At the DFT (r2SCAN) level, Ti-alloyed polar Pca2₁ ZrO₂ with Ti on 12.5% of cation sites (lattice-matched to the polar phase's (001) plane under -2% biaxial strain, own minimum-energy orientation, cation disorder from a single Zr₂₈Ti₄O₆₄ SQS) (remark: not checked against measurements) shows a pseudocubic short-axis length of 4.929 Å, an intermediate pseudo-cubic cell parameter of 5.189 Å and a max(apc, bpc, cpc) of 5.315 Å.
According to harmonic transition-state theory on optB88-vdW//rev-vdW-DF2, the reaction Ir(cyclo[CH2CH2CHCHCH2CHCHCH])(Cp)* → Ir(Cp)* + cyclo[CH2CH2CHCHCH2CHCHCH]* on Ir(100) (remark: the same calculation in rev-vdW-DF2 missed its lab check on barriers; a much lower path may exist; an earlier saddle may be higher) has a lg(k_rev/s⁻¹) at 300 °C, site-normalised, unit coverages of -7.2.
According to RPBE//rev-vdW-DF2, SiH₂Cl on the Si-terminated (111) facet of TiSi₂ (C54 structure) after preadsorption of 1.7 C₆H₆ per nm² (periodic surface cell of 1.82 square nanometres) (remark: the same calculation in rev-vdW-DF2 missed its lab check on clean surfaces; the clean surface's cell may differ in width) has a ΔE_ads relative to the clean surface (positive = weaker adsorption) of -0.07 eV.
According to r²SCAN on HSE06 geometries, a substitutional vanadium impurity at the yttrium site in cubic Y₂O₃ [Ia3̄, cubic] (charge -1, spin 3/2, on the Y site with 6 O at a mean 2.28 Å, about S6 symmetry, nucleus: Y with 6 O at 2.23 to 2.33 Å, 3.45 Å from the atom with the most spin, mean of 6 alike) (remark: hardly checked against measurements for such a metal; the isotropic part lacks core polarization) has a ⁸⁹Y isotropic hyperfine coupling constant of -0.94 MHz and an anisotropic ⁸⁹Y hyperfine parameter b (A∥ = a + 2b) of -0.08 MHz.
At the DFT-PBEsol level, interstitial cobalt diffusion in rutile GeO₂ (path: the lowest for long-range travel along one line, charge +3) (remark: a change of spin could lower the barrier; not checked against measurements) shows a migration barrier Em of 2.61 eV.
At the HSE06 on r²SCAN geometries level, an O atom (bonded to 2 In and 1 Zn; 2.89 Å from the defect) at an O vacancy with one H 2.7 Å away (charge -1; as H on metal; the missing O was bonded to 1 In, 1 Ga and 1 Zn; the metals nearest to the vacant site are Ga at 1.6 Å, Zn at 1.7 Å, In at 2.3 Å, Zn at 3.2 Å and Zn at 3.7 Å) in amorphous In-Ga-Zn oxide (In:Ga:Zn = 5:1:6) (remark: such values missed their lab check; a learned potential made the glass; it may ionize in a larger cell; metals trap two of the electrons, and in HSE06 such forms are almost never as stable as charge +1) shows a ¹⁷O QCC (C_Q) of 5.11 MHz.
At the DFT (r2SCAN) level, PtAl₂ [Fm3̄m, cubic] (CaF2-type, (100) biaxial tension, equal in-plane strains, zero out-of-plane normal stress) (remark: past the first instability in r2SCAN) shows an Al–Al bond length (most elongated bond, biaxial strain ε = 12%) of 3.303 Å, an Al–Al bond length (most elongated bond, biaxial strain ε = 14%) of 3.362 Å, an Al–Al bond length (most elongated bond, biaxial strain ε = 16%) of 3.421 Å, an Al–Al bond length (most elongated bond, biaxial strain ε = 18%) of 3.480 Å, an Al–Al bond length (most elongated bond, biaxial strain ε = 20%) of 3.539 Å and an Al–Al bond length (most elongated bond, biaxial strain ε = 22%) of 3.598 Å.
At the rev-vdW-DF2 level, the reaction Ru(chd)(CO)3* → Ru(chd)(CO)2* + CO* on Ru(10-15) precovered with 5.9 O per nm² (1.69 nm² cell, chd: 1,3-cyclohexadiene) (remark: this method missed its lab check on clean surfaces' barriers; the layer rearranges into a higher form than its reference, and a lower one may exist; the search may have missed a lower arrangement of the layer; it binds differently on the clean surface) shows a ΔEa,app (covered − clean), with gas-phase reference states of 1.53 eV.
At the DFT-PBEsol level, monolayer In₂O₃ in the α-In₂Se₃ structure (octahedral cations and centred inner anion in AbCaB order, at the ferroelectric lattice) (remark: not checked against measurements) shows a ΔE_tot w.r.t. the polar polymorph of -290.26 meV per 5-atom cell.
At the DD-PBE0 on HSE06 geometries level, the Sc_Hf–Al_Hf center in baddeleyite-type HfO₂ (charge -1, spin 1/2, about C1 symmetry, nucleus: Hf with 7 O at 2.04 to 2.25 Å, 6.7 Å from the atom with the most spin) (remark: this charge is never the stable one; the isotropic part lacks core polarization) shows an isotropic component of the ¹⁷⁷Hf hyperfine tensor of 1.42 MHz and a dipolar ¹⁷⁷Hf hyperfine coupling constant T (A∥ = a_iso + 2T) of 0.18 MHz.
At the harmonic transition-state theory on rev-vdW-DF2 level, the reaction SiH2Cl2* → SiHCl2* + H* on Si-terminated NiSi2(111) precovered with 15.6 Ni per nm² (1.15 nm² cell) (remark: this method missed its lab check on clean surfaces' barriers; an adsorbed state may be short-lived; it may split as it lands) shows a log10 k_fwd (s⁻¹) at 200 °C of 12.0, a log10 k_fwd (s⁻¹) at 300 °C of 12.3 and a log10 k_fwd (s⁻¹) at 400 °C of 12.5.
According to hybrid DFT (HSE06), the V_O–Cl_O center in cuprite Cu₂O (charge-state-specific ground-state geometry) (remark: the supercell may bias an open shell's anisotropy; a charge isn't stable at this strain; not checked against measurements) has a thermodynamic transition level ε(+1/0) relative to the valence band maximum at a hydrostatic volumetric strain of -1.5% of 1.411 eV, a thermodynamic transition level ε(+1/0) relative to the valence band maximum at a hydrostatic volumetric strain of +1.5% of 1.618 eV, a defect level (+1/0) above Ev with -2% biaxial strain in the (001) plane, in the energetically preferred orientation of 1.394 eV, a defect level (+1/0) above Ev with +2% biaxial strain in the (001) plane, in the energetically preferred orientation of 1.454 eV, a thermodynamic transition level (+1/0) relative to the valence band maximum, uniaxial stress along [110] giving -1% strain, energetically preferred orientation of 1.452 eV and a thermodynamic transition level (+1/0) relative to the valence band maximum, uniaxial stress along [110] giving +1% strain, energetically preferred orientation of 1.468 eV.
According to ωB97M-V/C-PCM//B3LYP-D4, acid hydrolysis of the Ge–N bond by aqueous H₃O⁺ in the GeF₃-NHGe(OH)₃ cluster model of an oxidized germanium nitride surface (3 additional explicit water molecules, 1 M etchant, associative mechanism) (remark: this method missed its lab check; probably too high, as the hydronium must stay beside the bond) has a Gibbs free energy of the reactant complex relative to the separated reactants at 25 °C of 40.6 kJ/mol, a Gibbs free energy of the first intermediate (adduct) relative to the separated reactants at 25 °C of 43.9 kJ/mol, a Gibbs energy ΔG of transition state 2 (transfer of hydrogen) relative to the infinitely separated reactants at 25 °C of 54.6 kJ/mol, a Gibbs free energy of the second intermediate (adduct) relative to the separated reactants at 25 °C of 20.8 kJ/mol, a free energy of adduct intermediate IM3 with respect to the isolated reactants at 25 °C of 15.8 kJ/mol and a Gibbs free energy of TS4 (Ge–O bond formation) relative to the separated reactants at 25 °C of 24.8 kJ/mol.
At the DFT (r2SCAN) level, a Ta_Ga center in 3C-GaP (M_tot = 1 μ_B at q = +1, M_tot = 2 μ_B at q = 0) (remark: such energies were too low in their lab check) shows a classical (Franck-Condon) emission energy for radiative electron capture at charge +1 of 1.20 eV, a vertical electron photoionization energy of the defect in charge state 0 of 1.40 eV, a vertical transition energy for radiative hole capture, initial charge state 0 of 0.45 eV and a vertical optical transition energy for hole ionization at q = +1 of 0.65 eV.
According to r²SCAN on PBEsol geometries, random substitution of aluminum by tantalum in CuAl₂ [I4/mcm, tetragonal] (2.9 defects per 100 lattice sites, i.e. 4% of the Al sublattice) has a density of states at the Fermi level of 0.32 states/(eV atom).
According to PBEsol ΔSCF on HSE06 geometries, an N atom (bonded to 3 Si at 1.72 to 1.78 Å; 4.2 Å from the defect's centre; 0.3 Å into the amorphous Si3N4 from the interface) at a Si vacancy (charge -1; spin moment 1 μB; 3.8 Å into the Si from the interface) in a stack of Si₃N₄ on (001) silicon (remark: atoms' shifts narrowly missed their lab check; one small model of the interface; atoms move off their sites) has an initial-state part of ΔEB(N 1s) w.r.t. the mean EB of interior sites in amorphous Si₃N₄ with the defect absent of -0.29 eV and a final-state contribution to the N 1s core-level shift relative to the mean line inside defect-free amorphous Si₃N₄ of -0.48 eV.
According to DFT (r2SCAN), an O vacancy with added F near the interface of orthorhombic HfO₂(100) on amorphous SiO₂ (depth into orthorhombic HfO₂ from interface 1: 0.7 Å) (remark: one site in one model; not checked against measurements) has a binding energy with respect to atomic F (positive = exothermic binding), q = +1 → +1 of 7.24 eV and a binding energy (positive if bound) relative to a free F atom (Fermi level at the CBM of orthorhombic HfO2) of 6.49 eV.
At the RPBE level, the CsCl-type RuAl Σ3 (111)[11̄0] symmetric tilt boundary with Sn replacing Ru (areal solute density 1.62 atoms/nm²) (remark: not checked against measurements; the solute's site lies off the boundary plane) shows an E_seg (best site, relative to the matching site in bulk RuAl, negative if bound) of -0.11 eV.
At the DD-r²SCAN level, the Hᵢ–Sc_Al center in 2H-AlN (M_tot = 0 μ_B at q = +1, M_tot = 1 μ_B at q = 0, metastable state at q = 0) (remark: one charge is never the lowest (negative U); such values missed their lab check) shows a structural relaxation energy of the q = +1 state from the atomic positions of the q = 0 state of 1.21 eV, a HR factor, q = +1, starting at the q = 0 geometry of 21, an effective phonon frequency ħΩ for charge state +1 in the +1/0 configuration coordinate diagram of 53 meV, a structural relaxation energy of the q = 0 state from the atomic positions of the q = +1 state of 0.97 eV, a HR factor, q = 0, starting at the q = +1 geometry of 17 and an effective phonon frequency ħΩ for charge state 0 in the +1/0 configuration coordinate diagram of 51 meV.
According to DFT-PBEsol, diffusion of the Si self-interstitial along the coincidence interface of tetragonal MoSi2(110) with Ta-terminated WC-type TaN(0001) (periodic interface cell with 4:9 surface cells, 0.1° between the lattices, TaN strain 2.8% × 2.5%) (remark: the same calculation in r2SCAN missed its lab check; an idealized interface) has a segregation energy relative to the same defect in bulk MoSi₂ (negative = favourable) of -1.97 eV.
According to DFT (r2SCAN), Ta segregant at the Σ3 (111)[11̄0] STGB in bcc W (one impurity atom per 0.70 nm²) (remark: only its sign was checked against measurements) has a Rice-Wang change in cleavage work per impurity atom (negative when embrittling), impurity at its minimum-energy site on either cleaved surface of 0.07 eV and a work of separation with solute minus that without, per area (solute at the most stable site of either fracture surface) of 0.02 J/m2.
At the ωB97M-V with measured sublimation enthalpies level, the reaction Co(iPr-amd)2(g) + 12 H2O2(g) → Co(s) + 12 CO2(g) + 4 HCN(g) + 27 H2(g) (iPr-amd: N,N'-diisopropylacetamidinate) (remark: this method missed its lab check) shows an enthalpy of reaction at 298 K of -23.72 eV.
At the r²SCAN molecular dynamics level, one impact of a neutral 25 eV O atom on pristine TiN(100) (incident along the normal, aimed at a point 0.1 Å from the highest Ti atom, on a line that passes 0.10 Å from Ti 0.2 Å below the top and 0.10 Å from N 2.2 Å below the top, slab at 0 K) (remark: not checked against measurements; the pseudopotentials make the closest collision's repulsion too high; one trajectory, not a mean) shows a final translational energy E_f of scattered O of 10.31 eV, a fraction of incident energy retained by the reflected O of 41.2 %, an outgoing angle of the reflected oxygen atom with respect to the surface normal of 15 degrees and an angle through which the reflected O projectile is deflected from its original direction of 165 degrees.
According to PBEsol on HSE06 geometries, the Si_Al–C_O center in alpha-Al₂O₃ (charge +2, spin 1/2, about C1 symmetry, nucleus: O with 4 Al at 1.86 to 2.12 Å, 2.53 Å from the atom with the most spin) has an a_iso(¹⁷O) of -18.8 MHz, an axial component of the ¹⁷O hyperfine tensor, (A∥ − A_iso)/2 of -9.42 MHz, a ¹⁷O nuclear quadrupole coupling e²Qq/h of 1.97 MHz and a spin density integrated over the atom's Voronoi cell of 0.060 electrons.
According to r²SCAN+rVV10 with HSE06 band edges, a Wᵢ center in rhombohedral Sb₂Te₃ (growth conditions chosen to minimise the dopant's formation energy, W chemical potential 0 eV referenced to the element) (remark: an unsure finite-size correction; a lower state may be missing; not checked against measurements) has an E_f(q = +1, EF = E_VBM) of 3.10 eV, an E_f(q = 0, EF = E_VBM) of 2.88 eV and an E_f(q = -1, EF = E_VBM) of 3.39 eV.
According to TASK, a regular C-C bond with added NH near the interface of SiO2 on the polar faces of 4H-SiC (model 4) (distance from interface 1 1.1 Å, within 4H-SiC, (0001) Si-face in contact with SiO₂) (remark: one site in one model; a lower structure may be missing; the defect moves or rebonds away from this site; its depth differs with its charge; the same calculation in HSE06 missed its lab check) has an Et − Ev (+1/0), 4H-SiC of 0.30 eV.
At the r²SCAN ΔSCF on r²SCAN+rVV10 geometries level, a surface Cl atom (bonded to Ge, and to Zn of the adsorbate; 0.1 Å above the adsorbate-free surface's top heavy atom) beside reacted ZnEt2 (split into C2H5ClZn (with Cl from the slab, on Cl) and C2H5 (on Ge)) on Si₀.₅Ge₀.₅(100)-(2×1) with the dangling bond of every dimer atom saturated by one Cl (at a coverage of 0.82/nm²) (remark: its lab check passed, but had no case like this; one random arrangement of the alloy; other products may be lower) shows a BE(Cl 2p3/2) relative to E_vac of the surface prior to adsorption (single-line experimental calibration) of 204.69 eV.
According to DFT (r2SCAN), the Mg_Ga–Al_Ga center in beta-Ga₂O₃ [C2/m, monoclinic] (Ga site (6 × O, 1.94–2.08 Å), q = -1) has a Bader charge on a single Ga atom at 2.9 Å from the defect centre of 1.90 e, a Bader charge on a single O atom at 3.2 Å from the defect centre of -1.39 e, an O Bader charge averaged over 2 atoms located 3.3 Å from the center of the defect of -1.36 e, a Bader charge on a single O atom at 3.4 Å from the defect centre of -1.34 e, a Bader charge on a single Ga atom at 4.0 Å from the defect centre of 2.00 e and a Ga Bader charge averaged over 2 atoms located 4.5 Å from the center of the defect of 1.99 e.
According to HSE06-D3(BJ)//r²SCAN+rVV10 with a ωB97M-V cluster correction, the etch step (*Ge)GeF3 + H(g) → *Ge• + GeHF3(g) (H• breaking the last Ge-Ge back bond; once the site has reacted with 2 F2) on mono-F-terminated Ge(110), one F per top-layer Ge (in-plane supercell area: 1.36 nm2) (remark: not checked against measurements; other bonds change too) has an energy of reaction between the separated reactants and the separated products of -1.85 eV, an energy of the adsorbed product state with respect to the separated reactants of -2.40 eV and a desorption energy (E_des) of the gas-phase product of 0.55 eV.
At the ωB97M-V/SMD//B3LYP-D4 level, the first transition state in the aqueous cleavage of the Si-Ge bond of SiH-Ge at a corner of a ten-atom cage cut from silicon and capped with H, as on a (111) face, with Si elsewhere (a cluster model of SiGe) by HF2⁻ (3 further explicit waters, etchant at 1 mol/L, associative path; at this point: Si-F forms) shows a WBI(Si–Ge_leaving) of 0.82, a net atomic charge of the silicon centre from intrinsic atomic orbitals of 0.30 e, an intrinsic atomic orbital (IAO) charge of the departing germanium of -0.05 e and a Wiberg bond order (WBO) of the forming silicon–fluorine bond of 0.18.
At the hybrid DFT (HSE06) level, a Zr_Zn center in ordered ZnSe₀.₂₅S₀.₇₅ [P4̄3m, cubic] (alloy with ordered site occupancies) shows an emission FWHM at room temperature for hole capture in charge state +1 of 0.36 eV.
At the DFT (r2SCAN) level, R3m InGaZnO₄ with Ge substituted for 4% of the Ga atoms (4.9×10²⁰ cm⁻³) (crystal with separate Ga and Zn layers, periodically repeated neutral dopants, lattice parameters fixed at the undoped r2SCAN values) (remark: not checked against measurements) shows a mean linear eigenstrain of the cell of 0.063 %, a relative change in lattice parameter c on relaxing the cell of -0.012 %, a relative change in lattice parameter perpendicular to c at zero stress of 0.100 %, a fractional lattice constant change divided by dopant number density of 1.28 Å^3 and a theoretical band gap change due to dopant-induced lattice strain alone of -0.005 eV.